Task: estimate the rev-vdW-DF2 result for the band of the Si-O stretch of O bonded to Hf and Si (mixed with the Hf-O stretch of O bonded to Hf and Si; one mode per cell) at the reacting site after the step O-H* + HfCp2Cl2 → O-Hf(C5H5)2Cl* + HCl on low-cristobalite SiO2(101) (single-silanol coverage: 4.9 nm⁻²) (1.6 nm² cell) (remark: such values missed their lab check in r2SCAN+rVV10; the product may have lower forms).
Answer: ν̃_harm 1014 cm^-1